First-principles data

Q: What does LDA (VWN) give for hafnium ruthenium germanide (Hf$_{2}$RuGe$_{2}$) (P4/mbm, tetragonal)?
A: The density of states within about 0.2 eV of the Fermi level is 0.314 states/eV per atom.

Task: estimate the OFR2 result for lutetium iridium oxide (Lu$_{3}$IrO) (R$\bar{3}$c, rhombohedral).
Answer: density of states within about 0.2 eV of the Fermi level 0.866 states/eV per atom

Q: What does PBEsol give for Pt$_{5}$GeP (P4/mmm, tetragonal)?
A: The density of states within about 0.2 eV of the Fermi level is 0.457 states/eV per atom, the shear modulus (Hill average) is 35.14 GPa, the Young's modulus (Hill average) is 100.3 GPa, the elastic constant C11 is 288.0 GPa, the elastic constant C12 is 234.4 GPa and the elastic constant C13 is 172.8 GPa.

Task: estimate the r2SCAN result for intermetallic PdPt$_{2}$ (C2/m, monoclinic).
Answer: density of states within about 0.2 eV of the Fermi level 1.722 states/eV per atom

Q: What does r2SCAN give for intermetallic BaIrPb (P4/nmm, tetragonal) (at 8 GPa)?
A: The density of states within about 0.2 eV of the Fermi level is 0.679 states/eV per atom.

Task: estimate the LDA result for Ni2Ge (P63/mmc) (+1.6% uniaxial strain along [11-20]).
Answer: density of states within about 0.2 eV of the Fermi level 0.622 states/eV per atom

Task: estimate the LDA result for intermetallic WNi$_{8}$ (I4/mmm, tetragonal).
Answer: density of states within about 0.2 eV of the Fermi level 1.200 states/eV per atom

Task: estimate the PBEsol+U result for Lu$_{2}$TeS (R$\bar{3}$m, rhombohedral).
Answer: density of states within about 0.2 eV of the Fermi level 0.348 states/eV per atom and mean Fermi velocity 3.957 10⁵ m/s

Q: What does LDA (VWN) give for intermetallic Ti$_{2}$CoAl$_{5}$ (C2/m, monoclinic)?
A: The density of states within about 0.2 eV of the Fermi level is 0.662 states/eV per atom.

Q: What does PBEsol give for calcium scandium manganese germanide (CaScMn$_{2}$Ge$_{2}$) (P$\bar{3}$m1, trigonal)?
A: The density of states within about 0.2 eV of the Fermi level is 0.789 states/eV per atom, the spin polarisation near the Fermi level is -46.17 % and the largest spin moment on one atom is 2.930 μB.

Task: estimate the PBEsol result for intermetallic Mo$_{3}$Fe$_{2}$ (P4/mmm, tetragonal).
Answer: density of states within about 0.2 eV of the Fermi level 1.004 states/eV per atom, spin polarisation near the Fermi level 32.48 % and largest spin moment on one atom 1.934 μB

Q: What does PBEsol give for intermetallic VNi$_{2}$ (I4/mmm, tetragonal)?
A: The density of states within about 0.2 eV of the Fermi level is 0.766 states/eV per atom, the mean Fermi velocity is 2.320 10⁵ m/s, the elastic constant C11 is 254.9 GPa, the elastic constant C12 is 270.8 GPa, the elastic constant C13 is 161.2 GPa and the elastic constant C33 is 401.5 GPa.

Q: What does optB88-vdW give for MnP-type PdSi (Pnma) (+2.25% uniaxial strain along [010])?
A: The density of states within about 0.2 eV of the Fermi level is 0.232 states/eV per atom.

Q: What does TASK give for ZnGeTe$_{2}$ (P4/mmm, tetragonal)?
A: The density of states within about 0.2 eV of the Fermi level is 0.196 states/eV per atom and the mean Fermi velocity is 6.044 10⁵ m/s.

Q: What does HSE06 give for titanium manganese antimonide (TiMnSb) (P4/nmm, tetragonal)?
A: The density of states within about 0.2 eV of the Fermi level is 0.248 states/eV per atom.

Q: What does PBEsol give for FePd4Si2 (R-3m)?
A: The density of states within about 0.2 eV of the Fermi level is 0.677 states/eV per atom, the spin polarisation near the Fermi level is -46.10 %, the largest spin moment on one atom is 2.676 μB, the magnetocrystalline anisotropy (positive for an easy axis) is 0.094 meV/atom, the magnetocrystalline anisotropy per volume (positive for an easy axis) is 1.079 MJ/m³ and the orbital moment of the most magnetic element is 0.119 μB.

Task: estimate the r2SCAN result for intermetallic RuCo$_{6}$Ni (P4/mmm, tetragonal).
Answer: density of states within about 0.2 eV of the Fermi level 0.860 states/eV per atom, spin polarisation near the Fermi level -59.95 %, shear modulus (Hill average) 84.65 GPa, Young's modulus (Hill average) 223.8 GPa, elastic constant C11 263.4 GPa and elastic constant C12 171.9 GPa

Task: estimate the PBEsol+SOC result for intermetallic PrNi$_{5}$ (P6/mmm, hexagonal) (remark: doubtful: the cells may differ in a second way, such as a distortion that only some of them made, so their differences needn't come from the stated change).
Answer: density of states within about 0.2 eV of the Fermi level 2.808 states/eV per atom

Q: What does r²SCAN+SOC give for intermetallic ScRh$_{4}$Al$_{3}$ (R$\bar{3}$m, rhombohedral)?
A: The density of states within about 0.2 eV of the Fermi level is 0.246 states/eV per atom.

Task: estimate the PBEsol result for Gd2PtAl4Si2 (I4/mmm).
Answer: density of states within about 0.2 eV of the Fermi level 0.423 states/eV per atom, spin polarisation near the Fermi level -20.44 % and largest spin moment on one atom 6.794 μB

Task: estimate the rMS-RPBEl result for silver vanadium sulfide (AgVS$_{2}$) (P6$_{3}$/mmc, hexagonal).
Answer: density of states within about 0.2 eV of the Fermi level 0.519 states/eV per atom

Task: estimate the rSCAN result for PbCrF6 (R-3m).
Answer: density of states within about 0.2 eV of the Fermi level 0.651 states/eV per atom, spin polarisation near the Fermi level 100 % and largest spin moment on one atom 2.036 μB

Task: estimate the HSE06 result for CdHg2ZnTe4 (R3m).
Answer: density of states within about 0.2 eV of the Fermi level 0.381 states/eV per atom

Task: estimate the r²SCAN+rVV10 result for intermetallic HfNi$_{2}$Ru$_{4}$Zn (Amm2, orthorhombic) (-2.25% biaxial strain in the (001) plane).
Answer: density of states within about 0.2 eV of the Fermi level 0.857 states/eV per atom, energy relative to the unstrained cell 14.94 meV/atom and mean in-plane stress, positive in tension -8.023 GPa